Computed values

crystal, space group, system, method, remark, result
interstitial O near the interface of HfO2/SiO2 on Si(110), -, "0.4 Å into the Si from interface 1, the upper (110) face of Si against SiO2, bonded to 2 Si at charge 0, bonded to 2 Si at charge -2", HSE06 hybrid DFT, one site in one model, "net spin moment (charge state 0) 0.00 μB; length of the O atom's shortest bond, to Si (charge state 0) 1.608 Å; intrinsic atomic orbital (IAO) charge of the O atom (charge state 0) -0.91 e"
alpha-quartz SiO₂, P3₂21, "Na interstitial paired with a substitutional C impurity at the Si site, charge 0, spin 1/2, about C1 symmetry, nucleus: O with 1 C at 1.38 Å, 1 Si at 1.65 Å and 1 Na at 2.28 Å, 1.38 Å from the atom with the most spin", r²SCAN on HSE06 geometries, -, quadrupole coupling eQVzz/h of ¹⁷O -8.90 MHz; net spin on the atom (in its Voronoi cell) 0.078 electrons
P_Ru at the Σ7 (321)[1̄11] STGB in CsCl-type RuAl, -, with 1.0 solute atoms per square nanometre, r2SCAN meta-GGA, not checked against measurements, segregation energy from the same sort of site in bulk RuAl (negative if bound) (most stable site) -1.36 eV
wurtzite BeO, -, "O vacancy, total spin moment of 0 μB in the +2 charge state and 1 μB in the +1 charge state", HSE06 hybrid DFT, "such barriers missed their lab check, and real ones can be far lower", classical capture barrier from the configuration-coordinate curves (electron capture at charge +2) 2.17 eV; Marcus capture barrier (electron capture at charge +2) 1.49 eV; classical capture barrier from the configuration-coordinate curves (hole capture at charge +1) 0.55 eV; Marcus capture barrier (hole capture at charge +1) 0.48 eV
fourth intermediate in the aqueous cleavage of the Si-O bond of Si(NH2)3-OSiH3 (a cluster model of silicon oxynitride) by H2PO4⁻, -, "3 further explicit waters, etchant at 1 mol/L, associative path; at this point: adduct", ωB97M-V/SMD//B3LYP-D4, -, Si-O Wiberg bond order (bond to the leaving group) 0.57; intrinsic atomic orbital charge on the central Si 1.76 e; intrinsic atomic orbital charge on the leaving O -1.05 e
wet-etch step in which H₃PO₄ in water breaks the Si-N bond of the SiCN cluster model SiF₃-N(CH₃)SiH₃, -, "with 3 extra explicit water molecules and 1 M etchant, via an associative route", ωB97M-V/C-PCM//B3LYP-D4, "this method missed its lab check; rough, as its top isn't a saddle; ωB97M-V's Si-N barriers are far below those from measured etch rates", "Gibbs energy barrier at 25 °C (largest rise from the reactants or any minimum reached first) 51.6 kJ/mol; log10 of the Eyring rate per bond in s⁻¹ (25 °C, 1 mol/L of etchant) 3.8"
monoclinic P21/c Hf₀.₅Zr₀.₅O₂ with 18.8% cation-site Tb doping and 4.69% of O sites vacant for charge compensation, -, "0 GPa, Hf₁₃Zr₁₃Tb₆O₆₁ quasirandom supercell, single configuration", HSE06 hybrid DFT, not checked against measurements, shortest edge of the pseudocubic cell 5.215 Å; middle edge of the pseudocubic cell 5.226 Å; longest edge of the pseudocubic cell 5.355 Å
hydroxylated m-ZrO₂(1̄11) at a bridging OH coverage of 4.5 nm⁻², -, "surface Zr atom (bonded to 6 O, and to P of the adsorbate; 1.6 Å below the adsorbate-free surface's top heavy atom) beside intact adsorbed PH3, 0.75 nm⁻² coverage", PBEsol ΔSCF on r²SCAN+rVV10 geometries, "its lab check passed, but had no case like this; less sure for a transition metal in a compound", core-level Zr 3d5/2 binding-energy shift (relative to the substrate's own line) -0.25 eV
Sn monomer on Fe(100), -, -, r²SCAN+rVV10, this method missed its lab check on metal adatoms, adsorption energy from the free atom (negative if bound) -4.484 eV
amorphous-phase Ga₂O₃, -, "Ga atom (bonded to 5 O; 2.91 Å from the defect) at interstitial H (charge +1; as a hydroxyl; nearest metals Ga at 2.5 Å, Ga at 2.5 Å, Ga at 2.7 Å, Ga at 2.9 Å and Ga at 3.1 Å)", LAK on r²SCAN geometries, such values missed their lab check; a learned potential made the glass, quadrupole coupling C_Q of ⁷¹Ga -20.9 MHz
bare (1̄11) surface of monoclinic HfO₂, -, "F atom (in F5W; bonded to W, and to Hf of the surface; F-W 1.98 Å, F-surface Hf 2.17 Å) of the adsorbed product of the step WF6 → WF5* + F*, 0.76 nm⁻² coverage", r²SCAN ΔSCF on r²SCAN+rVV10 geometries, not checked against measurements; the product may have lower forms, core-level F 1s binding-energy shift (relative to F bonded to W in gaseous WF6) -2.31 eV; initial-state part of the F 1s shift (relative to F bonded to W in gaseous WF6) -1.00 eV; final-state (screening) part of the F 1s shift (relative to F bonded to W in gaseous WF6) -1.31 eV
intermetallic PtAl₂, Fm3̄m, "vacancy-mediated migration of Re, replacing aluminum, with an aluminum-site vacancy as its partner", r2SCAN meta-GGA, not checked against measurements; a structure wasn't relaxed in its final electronic state; activation energies built on it missed their lab check, migration barrier (in all three dimensions) 2.30 eV; top of the highest hop in which the guest moves (above the lowest guest-vacancy pair) 2.30 eV
diamond cubic Si, Fd3̄m, "O interstitial paired with Se at a substitutional site, charge +1, spin 1/2, about Cs symmetry, nucleus: Si with 3 Si at 2.34 Å and 1 Se at 2.43 Å, 4.22 Å from the atom with the most spin", DD-PBE0 on HSE06 geometries, probably depends on the cell's size, net spin on the atom (in its Voronoi cell) 0.064 electrons
Co, P6₃/mmc, "F–vacancy complex, FM state, F 9-fold coordinated to Co", RPBE, -, shortest F-Co distance 2.16 Å; distance of F from the nearest ideal Co site (a vacated one) 0.53 Å
cubic diamond (C), -, "interstitial C, total spin moment of 0 μB in the 0 charge state and 1 μB in the -1 charge state", HISS, the spin is unsure; may be a broken-symmetry spin state; such values missed their lab check, "relaxation energy (charge 0, from the geometry of charge -1) 0.06 eV; Huang Rhys factor (charge 0, from the geometry of charge -1) 0.66; effective phonon energy (charge 0, along the 0/-1 configuration coordinate) 97 meV; relaxation energy (charge -1, from the geometry of charge 0) 0.06 eV; Huang Rhys factor (charge -1, from the geometry of charge 0) 0.65; effective phonon energy (charge -1, along the 0/-1 configuration coordinate) 96 meV"
"thermal ALD of Al3Ti on Al-terminated Al3Ti(110) from TiCl4, then Al(CH3)3", -, "doses: 10 Pa for 2 s then 100 Pa for 10 s, with 5 s purges", a mean-field microkinetic model on RPBE//rev-vdW-DF2 (worse than guessing on published processes), "this model missed its lab check; saturation is unsure, as dense layers rebuild the surface; the cycles deposit an excess of the co-reactant's metal, with solid C favoured; the co-reactant alone keeps depositing its own metal; not yet steady", net Al growth per cycle (400 °C) 3.2 atoms/nm²
interstitial H near the a-HfO₂/a-SiO₂ interface, -, "z = 0.8 Å into a-HfO₂ (z = 0 at interface 1), nearest bonded atoms 1 O at q = +1 and 2 Hf at q = -1", HISS, one site in one model; shallow levels aren't counted, stable charge with the Fermi level at the VBM of amorphous HfO2 1 e; stable charge with the Fermi level at the CBM of amorphous HfO2 -1 e
wurtzite AlN, -, "N vacancy paired with a substitutional Hf impurity at the Al site, charge -1, spin 1/2, about C1 symmetry, nucleus: Al with 3 N at 1.93 to 1.95 Å, 2.83 Å from the atom with the most spin", DD-PBE0 on HSE06 geometries, the isotropic part lacks core polarization, isotropic ²⁷Al hyperfine coupling a 243 MHz; axial ²⁷Al hyperfine coupling b (A∥ = a + 2b) 16.4 MHz
the aqueous oxidation of the Ga-As bond of Ga(OH)2(H2O)-AsH2 (a cluster model of GaAs) by Cl2, -, "3 further explicit waters, etchant at 1 mol/L, multistep oxidation", PBE0-D3(BJ)/SMD//B3LYP-D4, "this method missed its lab check; the change with temperature is unreliable; rough, as its top isn't a saddle; the metal has fewer neighbors than in many solids, so may react far more easily than its film; the metal may hold too few waters; ωB97M-V's barriers on metals are below measured ones", "log10 of the Eyring rate per bond in s⁻¹ (80 °C, 1 mol/L of etchant) 10.4"
"Li/Zr co-substituted GaN in the layered hexagonal phase, kept flat, with cation-site fractions of 8.33% and 16.7%, respectively", -, "0 GPa, Ga₃₆Zr₈Li₄N₄₈ quasirandom supercell, single configuration", r²SCAN+rVV10, not checked against measurements, energy relative to the wurtzite phase 261.3 meV per formula unit
"Ge(111), with one H on each top Ge atom, after adsorbing 2.4 O per nm²", -, "removal of one surface atom as Ge(g), 1.25 nm² cell", r²SCAN+rVV10, not checked against measurements; an upper bound, "removal energy (at the easiest site found, with any ligands taken from the surface) 5.63 eV"
tetragonal SrTiO₃, I4/mcm, "substitutional Os impurity at the Ti site, charge +1, spin 3/2, about C1 symmetry, nucleus: Os with 6 O at 1.93 to 1.96 Å, part of the defect and with the most spin", HSE06 hybrid DFT, some of the distortion may be the host's own, net spin on the atom (in its Voronoi cell) 1.939 electrons; net s spin on the atom (in its PAW sphere) 0.097 electrons; net p spin on the atom (in its PAW sphere) 0.015 electrons; net d spin on the atom (in its PAW sphere) 1.976 electrons; net f spin on the atom (in its PAW sphere) -0.022 electrons
Ru at the Σ11 (113)[1-10] symmetric tilt grain boundary in bcc Mo, -, "substituting for Mo 1.5 Å from the boundary plane, one solute atom per 0.99 nm²", r2SCAN meta-GGA, this method missed its lab check, segregation energy from a substitutional site in bulk Mo (negative if bound) -0.81 eV
a-InGaZnO (In:Ga:Zn = 3:2:1), -, "O atom (bonded to 3 In; 3.71 Å from the defect) at an O vacancy holding one H (charge -1; as H on metal; the missing O was bonded to 1 In, 1 Ga and 2 Zn; nearest metals Ga at 1.8 Å, Zn at 1.8 Å, In at 2.4 Å, Zn at 2.4 Å and Ga at 2.6 Å)", LAK on r²SCAN geometries, "such values missed their lab check; a learned potential made the glass; it may ionize in a larger cell; metals trap two of the electrons, and in HSE06 such forms are almost never as stable as charge +1", quadrupole coupling C_Q of ¹⁷O 5.17 MHz
reaction H2* → 2 H* on Al-terminated θ-CuAl2(001) precovered with 21.9 H per nm², -, cell cross-section 1.46 nm^2, optB88-vdW//rev-vdW-DF2, "not checked against measurements; a stray imaginary mode, so a lower structure may lie near; the surface itself rearranges", reaction energy (each species adsorbed separately) 0.67 eV
reaction CN* → C* + N* on Al/Cu-terminated η2-CuAl(001) (axes b < c < a), -, -, optB88-vdW//rev-vdW-DF2, the same calculation in rev-vdW-DF2 missed its lab check, activation barrier from the adsorbed reactant 2.76 eV
"α-Ga₂O₃:Mo (R-3c) with Mo_Ga on 3.12% of Ga sites, 1.3×10²¹ cm⁻³", -, "periodic dopants in the neutral charge state, lattice vectors of the r2SCAN-relaxed undoped host, spin-orbit effects omitted", TASK on r²SCAN geometries, not checked against measurements, calculated mean energy of the majority-spin Mo d level in the gap (above the valence band edge) 2.99 eV; calculated bottom of the majority-spin Mo d level in the gap (above the valence band edge) 2.95 eV; calculated top of the majority-spin Mo d level in the gap (above the valence band edge) 3.06 eV; filling of the majority-spin Mo d level in the gap 100 %; share on Mo of the majority-spin Mo d level in the gap 79 %
wurtzite GaN, P6₃mc, "Ga vacancy paired with a substitutional Al impurity at the Ga site, net spin moment: 2 μB for charge +1, 3 μB for charge 0, metastable defect configuration for charge +1", r2SCAN meta-GGA, "may be a broken-symmetry spin state; the spin is unsure; such barriers missed their lab check, and real ones can be far lower", classical capture barrier from the configuration-coordinate curves (hole capture at charge 0) 0.06 eV; Marcus capture barrier (hole capture at charge 0) 0.06 eV
"loss of one H atom from adsorbed CH₂CHCHCH to the Hf/N-terminated HfN(100) surface, leaving CHCHCHCH* and H*", -, -, r²SCAN+rVV10//rev-vdW-DF2, the same calculation in rev-vdW-DF2 missed its lab check, activation barrier from the adsorbed reactant 1.05 eV
H₂* → 2 H* on I-precovered Ir(111) (5.8 I/nm²), -, cell cross-section 1.03 nm^2, rev-vdW-DF2, "this method missed its lab check on clean surfaces' barriers; no saddle, as the path falls straight to the products; the top lies below the separated reactants or products", energy of the proposed path's top above the separately adsorbed products 0.82 eV; energy of the proposed path's top relative to the gas-phase reactant -0.14 eV
"(Sc, Mo) co-doped monoclinic ZrO₂ (P21/c) with 6.25% Sc and 3.12% Mo on the cation sites", -, "0 GPa, Zr₂₉Sc₂MoO₆₄ quasirandom supercell, single configuration", HSE06 on r²SCAN+rVV10 geometries, not checked against measurements, calculated band gap (counting any defect levels) 3.11 eV
3C-SiC, F-43m, "interstitial Si, net spin 0 μB at charge +4 and 1 μB at charge +3", HSE06 hybrid DFT, "depends on the cell's size; from an extrapolated curve; such barriers missed their lab check, and real ones can be far lower", classical capture barrier from the configuration-coordinate curves (electron capture at charge +4) 0.92 eV